| formula | functional | remark | Schottky barrier to the conduction band [eV] | Schottky barrier to the valence band [eV] |
|---|---|---|---|---|
| hexagonal Mg(0001) on a cubic Li₂Se(111) substrate | r2SCAN+rVV10 with HSE06 band edges | this method failed a lab check: a barrier's change between two metals on one substrate | 1.75 | 1.93 |
| hexagonal MoP(101̄0) on a cubic MgSe₂(100) substrate | r2SCAN+rVV10 with HSE06 band edges | this method failed a lab check: a barrier's change between two metals on one substrate | 1.33 | 1.33 |
| cubic TiN(100) on a tetragonal Ca₄Bi₂O(001) substrate | r2SCAN+rVV10 with HSE06 band edges | this method failed a lab check: a barrier's change between two metals on one substrate | 0.447 | 0.476 |
| Im-3m Mo(110) on Cmcm Gd3NbO7(100) | r2SCAN+rVV10 with HSE06 band edges | this method failed a lab check: a barrier's change between two metals on one substrate; 4f levels left out | 0.705 | 3.55 |
| cubic TiN(100) on an orthorhombic YAlO₃(001) substrate | r2SCAN+rVV10 with HSE06 band edges | this method failed a lab check: a barrier's change between two metals on one substrate | 2.75 | 4.61 |
| cubic Au(111) on a trigonal SrZn₂As₂(0001) substrate, lattice match 2 | r2SCAN+rVV10 with HSE06 band edges | this method failed a lab check: a barrier's change between two metals on one substrate | 0.835 | 0.253 |
| cubic Pd(100) on a cubic ZnAl₂O₄(100) substrate, lattice match 3 | r2SCAN+rVV10 with HSE06 band edges | this method failed a lab check: a barrier's change between two metals on one substrate | 2.72 | 3.32 |
| Fm-3m Au(111) on Cmce BaSiN2(010) | r2SCAN+rVV10 with HSE06 band edges | this method failed a lab check: a barrier's change between two metals on one substrate | 3.71 | 0.426 |